DFT results

[DFT (PBEsol)] InGaAlAs3 [P3m1], (11-20) surface, 8.2 Å film: average nearest-neighbor distance = 2.471 angstrom, slab thickness between the outermost nuclei = 7.083 angstrom, shortest interatomic distance = 2.426 angstrom
[DFT (PBEsol)] LaFeSi [P4/nmm], (100) surface, 4.0 Å film: average nearest-neighbor distance = 2.379 angstrom, slab thickness between the outermost nuclei = 2.198 angstrom, shortest interatomic distance = 2.332 angstrom
[DFT (PBEsol)] anatase-type ZrO2 [I41/amd], (110) surface, 5.7 Å film: average nearest-neighbor distance = 1.954 angstrom, slab thickness between the outermost nuclei = 4.577 angstrom, shortest interatomic distance = 1.930 angstrom
[DFT (PBEsol)] Mo₂Co₂NiSi₄ (molybdenum cobalt nickel silicide) [#156], (112̄0) facet, 3.7 Å film: average nearest-neighbor distance = 2.275 angstrom, slab thickness between the outermost nuclei = 2.434 angstrom, shortest interatomic distance = 2.222 angstrom
[DFT (PBEsol)] MnP-type IrSi [Pnma], (100) surface, 11.1 Å film: average nearest-neighbor distance = 2.387 angstrom, slab thickness between the outermost nuclei = 9.976 angstrom, shortest interatomic distance = 2.355 angstrom
[DFT (PBE)] ordered AlAs₀.₇₅Sb₀.₂₅(112̄0) surface [#160], 4.1 Å film: average nearest-neighbor distance = 2.449 angstrom, slab thickness between the outermost nuclei = 3.032 angstrom, shortest interatomic distance = 2.414 angstrom
[DFT (PBE)] Fe2GeSi [P21], (100) surface, 9.1 Å film: average nearest-neighbor distance = 2.356 angstrom, slab thickness between the outermost nuclei = 8.049 angstrom, shortest interatomic distance = 2.324 angstrom
[DFT (PBEsol)] InVO₃ (indium vanadium oxide) [#62], (001) facet, 10.4 Å film: average nearest-neighbor distance = 1.958 angstrom, slab thickness between the outermost nuclei = 10.18 angstrom, shortest interatomic distance = 1.784 angstrom
[DFT (PBEsol)] B1 ZrC(110) surface, 9.9 Å film: average nearest-neighbor distance = 2.230 angstrom, slab thickness between the outermost nuclei = 8.040 angstrom, shortest interatomic distance = 2.180 angstrom
[DFT (PBEsol)] AlSb (aluminum antimonide) [#63], (110) facet, 4.2 Å film: average nearest-neighbor distance = 2.689 angstrom, slab thickness between the outermost nuclei = 2.838 angstrom, shortest interatomic distance = 2.689 angstrom
[DFT (PBE)] TiPdSi₂ (titanium palladium silicide) [#11], (010) facet, 5.3 Å film: average nearest-neighbor distance = 2.445 angstrom, slab thickness between the outermost nuclei = 4.115 angstrom, shortest interatomic distance = 2.356 angstrom
[PBE+D3(BJ)] ordered GaSe₀.₅S₀.₅ [#160], atomically thin sheet, 3 layers: average nearest-neighbor distance = 2.419 angstrom, thickness between the outermost atoms = 20.42 angstrom, mean interlayer distance = 7.839 angstrom
[DFT (PBEsol)] white tin (Sn), (110) facet, 6.2 Å film: average nearest-neighbor distance = 2.973 angstrom, slab thickness between the outermost nuclei = 3.987 angstrom, shortest interatomic distance = 2.973 angstrom
[DFT (PBE)] hcp Hf(112̄0) surface, 8.0 Å film: average nearest-neighbor distance = 3.025 angstrom, slab thickness between the outermost nuclei = 6.130 angstrom, shortest interatomic distance = 3.015 angstrom
[DFT (PBE)] Hf₃SnSe₂S₆, atomically thin sheet: average nearest-neighbor distance = 2.586 angstrom, thickness between the outermost atoms = 3.299 angstrom, unit-cell parameter a = 7.429 angstrom, unit-cell edge length b = 12.82 angstrom, Sn–neighbour distance averaged over the 6 closest atoms = 2.650 angstrom, Hf–neighbour distance averaged over the 6 closest atoms = 2.594 angstrom
[DFT (PBEsol)] SrCaF4 [R-3m], (11-20) surface, 5.9 Å film: average nearest-neighbor distance = 2.322 angstrom, slab thickness between the outermost nuclei = 4.018 angstrom, shortest interatomic distance = 2.245 angstrom
[DFT (PBE)] HfNbN₂ (hafnium niobium nitride) [#187], (112̄0) facet, 4.6 Å film: average nearest-neighbor distance = 2.045 angstrom, slab thickness between the outermost nuclei = 2.958 angstrom, shortest interatomic distance = 1.984 angstrom
[DFT (PBEsol)] FeAs₂ (iron arsenide), thin (100)-oriented layer, about 10 Å thick, with P for the outermost As: average nearest-neighbor distance = 2.239 angstrom, thickness between the outermost atoms = 9.434 angstrom, minimum distance d_min from a substitution site to any atom in the rest of the slab = 2.091 angstrom
[r²SCAN+D3(BJ)] ordered SnS₀.₅Se₁.₅ [#8], atomically thin sheet, 2 layers: average nearest-neighbor distance = 2.648 angstrom, thickness between the outermost atoms = 9.385 angstrom, mean interlayer distance = 6.197 angstrom
[DFT (r2SCAN)] MgCdHg₃S₅ (magnesium cadmium mercury sulfide) [#44], (100) facet, 6.2 Å film: average nearest-neighbor distance = 2.476 angstrom, slab thickness between the outermost nuclei = 4.540 angstrom, shortest interatomic distance = 2.377 angstrom
[DFT (PBE)] CsAlBr₄ (cesium aluminum bromide) [#62], (001) facet, 10.3 Å film: average nearest-neighbor distance = 2.582 angstrom, slab thickness between the outermost nuclei = 9.160 angstrom, shortest interatomic distance = 2.302 angstrom
[DFT (r2SCAN)] Li₂MgZrO₄ (lithium magnesium zirconium oxide) [#119], (100) facet, 4.2 Å film: average nearest-neighbor distance = 2.046 angstrom, slab thickness between the outermost nuclei = 2.392 angstrom, shortest interatomic distance = 1.948 angstrom
[DFT (PBE)] orthorhombic NiGe(100) surface [#62], 8.1 Å film: average nearest-neighbor distance = 2.379 angstrom, slab thickness between the outermost nuclei = 7.324 angstrom, shortest interatomic distance = 2.337 angstrom
[DFT (PBE)] chalcopyrite CuInS₂(110) surface, 9.9 Å film: average nearest-neighbor distance = 2.325 angstrom, slab thickness between the outermost nuclei = 8.312 angstrom, shortest interatomic distance = 2.214 angstrom
[DFT (PBE)] RuCoAl4 [R-3m], (11-20) surface, 8.1 Å film: average nearest-neighbor distance = 2.433 angstrom, slab thickness between the outermost nuclei = 6.469 angstrom, shortest interatomic distance = 2.382 angstrom
[DFT (PBEsol)] Mg3ZnO4 [R-3m], (11-20) surface, 7.5 Å film: average nearest-neighbor distance = 2.035 angstrom, slab thickness between the outermost nuclei = 5.926 angstrom, shortest interatomic distance = 1.981 angstrom
[DFT (PBEsol)] pyrite-type ZnSe₂(110) surface [#205], 8.8 Å film: average nearest-neighbor distance = 2.429 angstrom, slab thickness between the outermost nuclei = 8.718 angstrom, shortest interatomic distance = 2.369 angstrom
[PBE+D3(BJ)] Bi₂Sb₂Se₃Te₃ [#6], atomically thin sheet, 2 layers: average nearest-neighbor distance = 2.934 angstrom, thickness between the outermost atoms = 17.15 angstrom, mean interlayer distance = 9.774 angstrom
[r²SCAN+D3(BJ)] AgP₂SbSe₆ [#5], atomically thin sheet, 1 layer: average nearest-neighbor distance = 2.326 angstrom, thickness between the outermost atoms = 3.565 angstrom, unit-cell parameter a = 6.613 angstrom
[DFT (PBEsol)] ZnSiN₂(112̄0) surface [#156], 4.6 Å film: average nearest-neighbor distance = 1.753 angstrom, slab thickness between the outermost nuclei = 3.427 angstrom, shortest interatomic distance = 1.640 angstrom
[DFT (PBE)] Ga₃AlP₃As(010) surface [#8], 3.9 Å film: average nearest-neighbor distance = 2.325 angstrom, slab thickness between the outermost nuclei = 2.753 angstrom, shortest interatomic distance = 2.303 angstrom
[DFT (PBEsol)] InAlO₃ (indium aluminum oxide) [#194], (101̄0) facet, 11.3 Å film: average nearest-neighbor distance = 1.913 angstrom, slab thickness between the outermost nuclei = 10.54 angstrom, shortest interatomic distance = 1.750 angstrom